DFT results

With r²SCAN ΔSCF on r²SCAN+rVV10 geometries, we obtain for an O atom (bonded to C, and to Ga of the surface) of intact adsorbed CO2 on non-crystalline InGaZnO₄ carrying 6.9 OH per nm² of surface (coverage 0.86 per nm²) (remark: not checked against measurements; one small patch, and a learned potential made the glass; the surface is metastable, as it has a lower form; at best metastable, as a reacted form is lower; a bond of the surface opens) an O 1s XPS chemical shift referenced to the O atom bonded to C in the free CO₂ molecule of -4.69 eV, an initial-state part of BE(O 1s) − BE(1s of C-bonded O in CO₂ gas) of -2.28 eV and a final-state contribution to the O 1s core-level shift relative to O bonded to C in gas-phase CO₂ of -2.41 eV. With PBEsol ΔSCF on HSE06 geometries, we obtain for an O atom (bonded to 1 B at 1.37 Å and 1 Si at 1.68 Å with an angle of 150°; bonded to the added B; 0.7 Å into the amorphous Si4O5N2 from the interface) at a Si dangling bond (backed by two N and one O) with B in place of the Si (charge 0; 1.6 Å into the amorphous Si4O5N2 from the interface) in a stack of Si₄O₅N₂/Si(001) interface (remark: atoms' shifts narrowly missed their lab check; one small model of the interface) an O 1s core-level shift relative to the same atom in the defect-free structure of 0.32 eV, a contribution of initial-state effects to the oxygen 1s XPS shift compared with the same atom without the defect of 0.37 eV and a final-state relaxation contribution to the O 1s BE shift vs. the same atom with no defect of -0.05 eV. With HSE06 ΔSCF on r²SCAN geometries, we obtain for an O atom (of a hydroxyl; neighbours Ga at 1.93 Å (which has 5 O), Ga at 1.96 Å (5 O); H at 0.981 Å; 0.98 Å from the defect) at interstitial H (charge -1; as a hydroxyl; nearest metals Ga at 2.4 Å, Ga at 2.5 Å, Ga at 2.5 Å, Ga at 2.6 Å and Ga at 2.7 Å) in Ga₂O₃ (amorphous) (remark: a learned potential made the glass; metals trap two of the electrons, and in HSE06 such forms are almost never as stable as charge +1; includes a lasting rearrangement of the glass; without the cell's charged background, about 0.2 eV higher per unit of positive charge) an O 1s binding energy relative to the average for oxygen in the defect-free film of 0.18 eV. With PBEsol ΔSCF on r²SCAN geometries, we obtain for a vacant O site paired with Ga substituting for Zr in m-zirconia (charge -1, on the O site with 3 Zr at 2.05 to 2.16 Å, atom: O with 1 Ga at 2.08 Å and 3 Zr at 2.20 to 2.27 Å, 2.1 Å from the defect) (remark: such values missed their lab check) an oxygen 1s core-electron binding energy minus its value at the same site in the defect-free lattice of -0.39 eV and an O 1s BE shift referenced to the mean over O sites in the pristine host of -0.17 eV. Calculations on an O atom (bonded to C and Si, and to Ir of the surface) of intact adsorbed SiMe3(OMe) on Ir(111), with a quarter layer of O in fcc hollows (2×2) (coverage 0.98 per nm²) with r²SCAN ΔSCF on r²SCAN+rVV10 geometries (remark: not checked against measurements; a bond of the surface opens) yield a core-level O 1s binding-energy shift (relative to O bonded to C and Si in gaseous SiMe3(OMe), after adding the adsorbate-free surface's work function) of -0.14 eV, an initial-state part of the O 1s shift (relative to O bonded to C and Si in gaseous SiMe3(OMe), after adding the adsorbate-free surface's work function) of 2.42 eV and a final-state (screening) part of the O 1s shift (relative to O bonded to C and Si in gaseous SiMe3(OMe), after adding the adsorbate-free surface's work function) of -2.56 eV. With HSE06 ΔSCF on r²SCAN+rVV10 geometries, we obtain for an O atom (in a molecule with no bond to the surface; bonded to H and C; donating an H bond to O) of intact adsorbed hexafluoroacetylacetone (enol) on non-crystalline SiO₂ carrying 4.1 OH per nm² of surface (coverage 0.69 per nm²) (remark: not checked against measurements; one small patch, and a learned potential made the glass; the surface is metastable, as it has a lower form) a core-level O 1s binding-energy shift (relative to O bonded to H and C in gaseous Hhfac) of -0.45 eV. Calculations on an O atom (bonded to 3 Hf at 1.94 to 2.21 Å; 3.2 Å from the defect's centre; 1.9 Å into the amorphous HfO2 from the interface) at an O vacancy with 2 N in place of 2 O beside it (charge +2; 0.8 Å into the amorphous InGaZn4O7 from the interface) in a stack of a-HfO₂/a-InGaZn₄O₇ stack with PBEsol ΔSCF on HSE06 geometries (remark: atoms' shifts narrowly missed their lab check; one small model of the interface; includes a wider rearrangement of the stack; atoms move off their sites; includes this model's interface dipole) yield an O 1s BE shift (reference: mean peak position inside the amorphous InGaZn₄O₇, defect absent) of 0.14 eV, an O 1s binding energy shift due to initial-state effects, relative to the line averaged over the interior of the amorphous InGaZn₄O₇ before the defect is introduced of -0.15 eV and a final-state term in ΔEB(O 1s), taking the interior mean of the defect-free amorphous InGaZn₄O₇ as zero of 0.29 eV. Calculations on an O atom (neighbours Ga at 1.93 Å (which has 4 O), In at 2.02 Å (5 O), In at 2.09 Å (5 O); 2.4 Å from the defect) at an O vacancy holding two H (charge 0; as two H on metals; the missing O was bonded to 2 In, 1 Ga and 1 Zn; nearest metals Ga at 2.2 Å, Zn at 2.2 Å, In at 2.2 Å, In at 2.3 Å and In at 3.6 Å) in amorphous In-Ga-Zn-O (In:Ga:Zn = 10:1:1) with r²SCAN ΔSCF (remark: not checked against measurements; a learned potential made the glass) yield an O 1s binding energy relative to the average for oxygen in the defect-free film of -0.03 eV. Calculations on the O atom (of those within 4 Å) whose 1s level changes most at an O vacancy (charge +2) in gallium zinc oxide (amorphous, 2 Ga per 1 Zn) with LAK ΔSCF on r²SCAN geometries (remark: not checked against measurements; a learned potential made the glass; without the cell's charged background, about 0.2 eV higher per unit of positive charge; some sites include a lasting rearrangement of the glass) yield a mean O 1s core-level binding-energy shift over 6 sites (relative to the O mean in the defect-free film) of 0.33 eV, an O 1s BE shift vs. the defect-free film's O mean (lowest of 6 sites) of 0.00 eV and a maximum ΔEB(O 1s) over 6 sites, referenced to the mean for O in the defect-free film of 1.10 eV. Calculations on an O atom (bonded to 2 Si at 1.63 Å with an angle of 163°; 3.3 Å from the defect's centre; 2.2 Å into the amorphous SiO2 from the interface) at a Si dangling bond (backed by three Si) with added F (charge 0; at the interface) in a stack of SiO₂/Si(001) interface with HSE06 ΔSCF (remark: atoms' shifts narrowly missed their lab check; one small model of the interface) yield an O 1s core-level shift relative to the same atom in the defect-free structure of -0.11 eV. Calculations on an O atom (bonded to 2 Ti at 2.12 to 2.32 Å and 2 Zr at 2.13 to 2.17 Å; 2.9 Å from the defect's centre; 1.6 Å into the orthorhombic Hf0.5Zr0.5O2 from the electrode's outer plane that the polarization points towards) at Al on Ti's site (in the electrode's outer plane that the polarization points towards) in a stack of orthorhombic Hf0.5Zr0.5O2 between TiN(111) electrodes with r²SCAN ΔSCF (remark: atoms' shifts narrowly missed their lab check; one small model of the interface; includes a wider rearrangement of the stack; atoms move off their sites; the stack's own moments are left out; the shift's zero is unsure by a few tenths of an eV) yield a core-level O 1s binding-energy shift (relative to the mean line 3 to 5.5 Å from the metal in the orthorhombic Hf0.5Zr0.5O2 without the defect) of -0.60 eV. With HSE06 ΔSCF on r²SCAN geometries, we obtain for an O atom (neighbours In at 2.03 Å (which has 5 O), In at 2.21 Å (5 O), In at 2.29 Å (6 O), In at 2.29 Å (6 O); 2.66 Å from the defect) at an O vacancy holding one H (charge +1; as H on metal; the missing O was bonded to 4 In; nearest metals In at 1.9 Å, In at 2.2 Å, In at 2.3 Å, In at 2.5 Å and In at 3.7 Å) in In₂O₃ (amorphous) (remark: not checked against measurements; a learned potential made the glass; without the cell's charged background, about 0.2 eV higher per unit of positive charge) an O 1s binding energy relative to the average for oxygen in the defect-free film of 0.58 eV. With r²SCAN ΔSCF, we obtain for an O atom (neighbours Ga at 1.94 Å (which has 4 O), In at 2.14 Å (5 O), In at 2.16 Å (6 O), In at 2.25 Å (6 O); 3.78 Å from the defect) at interstitial H (charge -1; as H on metal; nearest metals In at 1.9 Å, Ga at 2.0 Å, Ga at 2.1 Å, Ga at 2.8 Å and Zn at 3.4 Å) in amorphous In-Ga-Zn-O (In:Ga:Zn = 4:2:3) (remark: not checked against measurements; a learned potential made the glass; usually not the lowest form at this charge; without the cell's charged background, about 0.2 eV higher per unit of positive charge) an O 1s binding energy relative to the average for oxygen in the defect-free film of -0.34 eV. With RPBE ΔSCF on r²SCAN+rVV10 geometries, we obtain for an O atom (bonded to N, and to Si of the surface) of intact adsorbed Co(CO)3(NO) on bare CoSi2(111), ending in a Si-Co-Si trilayer (coverage 0.91 per nm²) (remark: not checked against measurements; at best metastable, as a reacted form is lower) an O 1s BE shift (after adding the work function of the surface without adsorbates, reference: O attached to N in Co(CO)₃(NO) vapor) of -4.13 eV. With r²SCAN ΔSCF on HSE06 geometries, we obtain for an O atom (bonded to 4 Hf at 2.12 to 2.63 Å; 2.6 Å from the defect's centre; 2.6 Å into the monoclinic HfO2 from the interface) at an O vacancy (charge -1; spin moment 1 μB; 1.5 Å into the monoclinic HfO2 from the interface) in a stack of monoclinic HfO₂(001) slab supported on non-crystalline SiO₂ (remark: atoms' shifts narrowly missed their lab check; one small model of the interface; the mean of any spin-split line) a ΔEB(O 1s) relative to the average inside defect-free monoclinic HfO₂ of -0.07 eV. With r²SCAN ΔSCF on HSE06 geometries, we obtain for an O atom (bonded to 2 Si at 1.61 to 1.71 Å with an angle of 130°; 2.7 Å from the defect's centre; 1.4 Å into the amorphous SiO2 from the interface) at interstitial H (charge -1; at the interface) in a stack of SiO₂ on (110)-oriented Si₀.₇₅Ge₀.₂₅ strained to match the silicon lattice (remark: atoms' shifts narrowly missed their lab check; one small model of the interface) an O 1s BE shift (reference: mean peak position inside the amorphous SiO₂, defect absent) of -1.79 eV.